Calculated properties

At the r²SCAN level, B2 MnPd (Pm-3m, cubic) (biaxially strained by -3% in the (111) plane) (remark: not the ground state) shows a net magnetic moment μ of 2.27 μB per atom. According to HSE06, tetragonal Al2Au5Ca2 (P4/mmm, tetragonal) (biaxially strained by +1% in the (100) plane) has a computed Eg of 0.00 eV. According to PBEsol, tetragonal Al2Au5Y (I4/mmm, tetragonal) has a formation enthalpy of -0.52 eV per atom. At the MS2 level, cubic AlAuNi2 (F-43m, cubic) shows a density of states within about 0.2 eV of the Fermi energy of 0.622 states/eV per atom and a mean magnitude of the group velocity on the Fermi surface of 5.181 10⁵ m/s. According to r²SCAN, Ag6AsPO8 (R3) (-4.5% biaxial strain in the (10-10) plane) has an E_strain of 5.455 meV atom⁻¹ and a direction-averaged in-plane stress σip (positive for tension) of -1.023 GPa. According to LDA, orthorhombic Nb2S8TaW (Imm2, orthorhombic) (remark: doubtful: it includes the strain energy of another functional's geometry) has a formation enthalpy of -1.24 eV per atom. According to HSE06, triclinic Ga2MgSSe3 (P1, triclinic) (uniaxially strained by +2% along [001]) has a volume per atom of 25.1 A^3/atom. At the rev-vdW-DF2 level, trigonal Sn2Te6Zr (P-3m1, trigonal) shows a lowest zone-center optical phonon frequency (negative if imaginary) of 14.13 cm-1.